* unimolecular gas-phase decomposition of Ru(C2H4)(CO) to Ru(C2H4) + CO: ωB97M-V//ωB97X-D3(BJ) (remark: not checked against measurements; unsure, as CCSD(T) disagrees; a ground state's spin is unsure) bond dissociation energy at 0 K 1.66 eV
* unimolecular gas-phase decomposition of SiF2(NH2)2 to SiF2(NH2) + NH2: CCSD(T)//ωB97X-D3(BJ) (remark: not checked against measurements) bond dissociation energy at 0 K 5.06 eV
* reaction SiFClI(g) → SiFI(g) + Cl(g): PBE0-D3(BJ)//ωB97X-D3(BJ) (remark: not checked against measurements) bond dissociation energy at 0 K 3.00 eV
* gas-phase dissociation Zn(OtBu)2 → Zn(OtBu) + OtBu: ωB97M-V//ωB97X-D3(BJ) (remark: not checked against measurements) bond dissociation energy at 0 K 3.71 eV
* gas-phase dissociation SiMe2(nPr) → SiMe2 + nPr: CCSD(T)//ωB97X-D3(BJ) (remark: not checked against measurements) bond dissociation energy at 0 K 2.51 eV
* the gas-phase dissociation ReMe4 → ReMe3 + CH3: ωB97M-V//ωB97X-D3(BJ) (remark: not checked against measurements) bond dissociation energy at 0 K 2.71 eV
* reaction TiOF(g) → TiF(g) + O(g): r2SCAN-D4//ωB97X-D3(BJ) (remark: not checked against measurements; an electronic state is unsure) bond dissociation energy at 0 K 6.93 eV
* gas-phase dissociation MoCl3(OMe) → MoCl3 + OCH3: PBE0-D3(BJ)//ωB97X-D3(BJ) (remark: not checked against measurements) bond dissociation energy at 0 K 3.16 eV